First-principles data

| Formula | System | Theory | Remark | K 2p XPS chemical shift vs. K on the Sn site (q = -1) [eV] | Initial-state K 2p binding-energy shift with respect to the K_Sn defect with charge -1 [eV] | K 2p XPS shift due to final-state effects (referenced to potassium substituting for tin in the -1 charge state) [eV] |
|---|---|---|---|---|---|---|
| romarchite (OSn) | pair made of potassium at the tin position and fluorine at the oxygen position (KSn–FO), charge 0, atom: K with 1 F at 2.53 Å and 3 O at 2.59 to 2.64 Å, part of the defect | r²SCAN ΔSCF | such values missed their lab check, which had only other elements | 0.31 | 0.27 | 0.04 |